DFT results

Task: estimate the LDA result for a Ga(Zn) center (site 2 of 2) in 4H-zinc monosulfide (+1.6% biaxial strain in the (0001) plane, 1/16 doping) (remark: doubtful: the moment doesn't fit the electron count, so bands are partly filled on this k-mesh).
Answer: net spin magnetisation per cell 0.636 Bohr magnetons and highest spin moment of any atom 0.264 Bohr magnetons

Q: What does r²SCAN give for a (110) surface slab of lithium zinc phosphide (approximately 8 Å thick, with Ag on the outermost Li sites)?
A: The E_vac − E_CBM is 3.74 eV.

Experimentally, AgCl (Fm-3m) has an electron affinity of 3 eV.
Q: What does r²SCAN give for the (001) surface of rock-salt AgCl (Fm-3m) (10.9 Å film)?
A: The E_vac − E_CBM is 4.01 eV.

Q: What does GGA-PBEsol give for a Ga(Zn) center in rhombohedral zinc silicon nitride (R-3m, No. 166) (on 1 of 7 sublattice sites)?
A: The lattice parameter a is 2.836 angstrom, the c is 14.94 angstrom, the average distance from the dopant site to its 6 nearest neighbors is 2.197 angstrom and the relative change in volume per atom is 1.336 %.